First-principles data

Ti3Sn in Pm-3m, -0.75% uniaxial strain along [001] / GGA-PBEsol / calculated E_g: 0.00 eV
TiMoTe4, isolated sheet, +2% uniaxial strain along a shortest lattice vector / GGA-PBEsol (remark: doubtful) / WF: 5.02 eV